ωB97M-V//ωB97X-D3(BJ) predicts that gaseous WCl5(OMe2)⁺ (cation of: pentachloro(dimethyl ether)tungsten) has a ground-state spin multiplicity of 1. PBE0-D3(BJ)//ωB97X-D3(BJ) gives the gas-phase ion-pair formation e⁻ + SnH(OMe)3 → Sn(OMe)3⁺ + H⁻ + e⁻ (remark: not checked against measurements) a thermochemical threshold energy at 0 K of 9.86 eV.